According to transition-state theory on rev-vdW-DF2//r2SCAN+rVV10, the reaction [C6H4N3]H* + Hf(NMe2)4 → [C6H4N3]Hf(NMe2)3* + HNMe2 (Hf(NMe2)4 = tetrakis(dimethylamido)hafnium) at a full inhibitor layer of benzotriazole (bound by benzotriazole → C6H5N3*; 1.9 per nm²) on bare Ru(0001) (1.57 nm² cell, gas at 10 Pa) (remark: not checked against measurements; a higher saddle may lie on the way; with estimated vibrations) has an Arrhenius activation energy referenced to the adsorbed state at 250 °C of 0.44 eV, a decadic logarithm of the rate coefficient in s⁻¹ for reaction out of the adsorbed state at 250 °C of 8.9, a common logarithm of the rate coefficient for the reverse process (per second) at 250 °C of 7.3 and a lg of the reactive collision probability at the surface at 250 °C of -4.5.
According to transition-state theory on rev-vdW-DF2//r2SCAN+rVV10, the reaction N-H* + Hf(MeCp)2Me(OMe) → N-Hf(MeCp)2(OMe)* + CH4 (Hf(MeCp)2Me(OMe) = methoxo(methyl)bis(methylcyclopentadienyl)hafnium) at a full inhibitor layer of acetic acid (bound by AcOH + NH2* → C2H3O2* + NH3; 4.3 per nm²), less one molecule per cell, on a-Si3N4 with an areal density of 4.3 per nm² for NH2 and 4.3 per nm² for NH (10 Pa gas pressure, 1.16 nm² cell) (remark: not checked against measurements; a spectator ligand has slipped on or left its metal; its edge-sharing tetrahedra may be unusually reactive; one patch of a glass that a learned potential made; the slab has a lower form; with estimated vibrations) has an Arrhenius activation energy referenced to the adsorbed state at 250 °C of 2.12 eV, a decadic logarithm of the rate coefficient in s⁻¹ for reaction out of the adsorbed state at 250 °C of -10.2, a common logarithm of the rate coefficient for the reverse process (per second) at 250 °C of -6.5 and a lg of the reactive collision probability at the surface at 250 °C of -20.9.
At the transition-state theory on optB88-vdW//r2SCAN+rVV10 level, the reaction Hf(NEtMe)4 → C12H31HfN4* + H* (by C-H scission; Hf(NEtMe)4 = tetrakis(ethylmethylamido)hafnium) on clean Cu(111) surface (10 Pa gas pressure, 1.48 nm² cell) (remark: r2SCAN+rVV10 missed its lab check on sticking probabilities; with estimated vibrations) shows an Arrhenius activation energy referenced to the adsorbed state at 250 °C of 0.47 eV, a decadic logarithm of the rate coefficient in s⁻¹ for reaction out of the adsorbed state at 250 °C of 9.1, a common logarithm of the rate coefficient for the reverse process (per second) at 250 °C of 10.1 and a lg of the reactive collision probability at the surface at 250 °C of 0.0.
According to transition-state theory on HSE06-D3(BJ)//r2SCAN+rVV10, the reaction O-H* + WCl5 → O-WCl4* + HCl at a full inhibitor layer of (dimethylamino)trimethylsilane (bound by SiMe3(NMe2) + H* → SiC3H9* + C2H7N; 2.8 per nm²), less one molecule per cell, on amorphous SiO2 with 4.1 OH per nm² (1.45 nm² cell, gas at 10 Pa) (remark: not checked against measurements; from a constrained structure, not a true saddle; one patch of a glass that a learned potential made; the slab has a lower form; with estimated vibrations) has an Arrhenius activation energy referenced to the adsorbed state at 400 °C of 0.77 eV, a decadic logarithm of the rate coefficient in s⁻¹ for reaction out of the adsorbed state at 400 °C of 7.4, a common logarithm of the rate coefficient for the reverse process (per second) at 400 °C of 10.3 and a lg of the reactive collision probability at the surface at 400 °C of -3.0.
According to transition-state theory on rev-vdW-DF2//r2SCAN+rVV10, the reaction MoOF4 → MoOF3* + F* on bare TiN(100) (1.16 nm² cell, gas at 10 Pa) (remark: this method missed its lab check on sticking probabilities) has an Arrhenius activation energy referenced to the adsorbed state at 250 °C of 0.91 eV, a decadic logarithm of the rate coefficient in s⁻¹ for reaction out of the adsorbed state at 250 °C of 3.7, a common logarithm of the rate coefficient for the reverse process (per second) at 250 °C of 0.3 and a log10 of the forward rate per site in s⁻¹ at 250 °C, ignoring the reverse reaction of 3.6.
According to transition-state theory on HSE06-D3(BJ)//r2SCAN+rVV10, the reaction Mo(C6H6)2 → Mo(C6H6)* + C6H6 on hydroxylated m-ZrO2(-111) surface (4.5 bridging OH/nm²) (10 Pa gas pressure, 1.33 nm² cell) (remark: r2SCAN+rVV10 missed its lab check on sticking probabilities; a lower path may exist; from a constrained structure, not a true saddle; with estimated vibrations) has an Arrhenius activation energy referenced to the adsorbed state at 250 °C of 2.24 eV and a decadic logarithm of the rate coefficient in s⁻¹ for reaction out of the adsorbed state at 250 °C of -9.4.
At the transition-state theory on rev-vdW-DF2//r2SCAN+rVV10 level, the reaction MoO2Br2 → MoO2Br* + Br* (with one of the surface's OH pulled off it and onto the Mo) on Cu2O(100) with 5.6 bridging OH/nm² (model of native copper oxide) (10 Pa gas pressure, 1.43 nm² cell) (remark: this method missed its lab check on sticking probabilities; an electron probably moves on adsorption; its electronic state is in doubt) shows an Arrhenius activation energy referenced to the adsorbed state at 250 °C of 0.32 eV, a decadic logarithm of the rate coefficient in s⁻¹ for reaction out of the adsorbed state at 250 °C of 9.7 and a log10 of the forward rate per site in s⁻¹ at 250 °C, ignoring the reverse reaction of 3.7.
According to transition-state theory on rev-vdW-DF2//r2SCAN+rVV10, the reaction HfCp(NMe2)3 → C11H22HfN3* + H* (by C-H scission, on the surface's metal atoms; HfCp(NMe2)3 = (cyclopentadienyl)tris(dimethylamido)hafnium) on (2×1)-O/W(110) with 1/2 ML of O at 3-fold sites (10 Pa gas pressure, 1.13 nm² cell) (remark: this method missed its lab check on sticking probabilities; crowded by its periodic images; with estimated vibrations) has an Arrhenius activation energy referenced to the adsorbed state at 250 °C of 0.89 eV, a decadic logarithm of the rate coefficient in s⁻¹ for reaction out of the adsorbed state at 250 °C of 4.3, a common logarithm of the rate coefficient for the reverse process (per second) at 250 °C of 4.1 and a lg of the reactive collision probability at the surface at 250 °C of -7.1.
According to transition-state theory on optB88-vdW//r2SCAN+rVV10, the reaction [C2H5O]* + Mo(cht)(CO)3 → [C2H5O]Mo(cht)(CO)2* + CO (Mo(cht)(CO)3 = tricarbonyl(cycloheptatriene)molybdenum) at a full inhibitor layer of ethanol (bound by EtOH + OH* → C2H5O* + H2O; 5.4 per nm²), less one molecule per cell, on amorphous Al2O3 with 7.2 OH per nm² (1.11 nm² cell, gas at 10 Pa) (remark: not checked against measurements; a spectator ligand has slipped on or left its metal; from a constrained structure, not a true saddle; one patch of a glass that a learned potential made; the slab has a lower form; with estimated vibrations) has an Arrhenius activation energy referenced to the adsorbed state at 250 °C of 1.46 eV, a decadic logarithm of the rate coefficient in s⁻¹ for reaction out of the adsorbed state at 250 °C of -1.0, a common logarithm of the rate coefficient for the reverse process (per second) at 250 °C of 10.5 and a lg of the reactive collision probability at the surface at 250 °C of -9.4.
According to transition-state theory on r2SCAN+rVV10, the reaction O-H* + MoO2Cl2 → O-MoO2Cl* + HCl at a full inhibitor layer of (dimethylamino)trimethylsilane (bound by SiMe3(NMe2) + H* → SiC3H9* + C2H7N; 2.5 per nm²) on a-HfO2 (6.7 OH/nm²) (10 Pa gas pressure, 1.19 nm² cell) (remark: not checked against measurements; an unconfirmed saddle; one patch of a glass that a learned potential made; with estimated vibrations) has an Arrhenius activation energy referenced to the adsorbed state at 400 °C of 0.88 eV, a log10 of the pre-exponential factor for the reaction from the adsorbed state in s⁻¹ at 400 °C of 13.2, a decadic logarithm of the rate coefficient in s⁻¹ for reaction out of the adsorbed state at 400 °C of 6.6 and a lg of the reactive collision probability at the surface at 400 °C of -2.6.
According to transition-state theory on optB88-vdW//r2SCAN+rVV10, the reaction Ru(tmm)(CO)3 → Ru(tmm)(CO)2* + CO* (Ru(tmm)(CO)3 = tricarbonyl(trimethylenemethane)ruthenium) at a full inhibitor layer of butanethiol (bound by BuSH → C4H9S* + ½ H2; 5.9 per nm²) on bare Mo(110) (1.54 nm² cell, gas at 10 Pa) (remark: not checked against measurements; from a constrained structure, not a true saddle; the inhibitors move aside, over an unknown barrier; with estimated vibrations) has an Arrhenius activation energy referenced to the adsorbed state at 250 °C of 3.69 eV, a decadic logarithm of the rate coefficient in s⁻¹ for reaction out of the adsorbed state at 250 °C of -24.7 and a lg of the reactive collision probability at the surface at 250 °C of -38.8.
At the transition-state theory on r2SCAN+rVV10 level, the reaction MoCl5 → MoCl4* + Cl* at a full inhibitor layer of 3-hexyne (bound by hexyne → C6H9* + ½ H2; 3.4 per nm²) on clean Co(0001) surface (10 Pa gas pressure, 1.47 nm² cell) (remark: not checked against measurements; each molecule is taken to wait as the bound ion; from a constrained structure, not a true saddle; the adsorbed precursor is ionized, so this holds only at about one per cell; with estimated vibrations) shows an Arrhenius activation energy referenced to the adsorbed state at 400 °C of 0.37 eV, a log10 of the pre-exponential factor for the reaction from the adsorbed state in s⁻¹ at 400 °C of 12.1, a decadic logarithm of the rate coefficient in s⁻¹ for reaction out of the adsorbed state at 400 °C of 9.3 and a log10 of the forward rate per site in s⁻¹ at 400 °C, ignoring the reverse reaction of 4.1.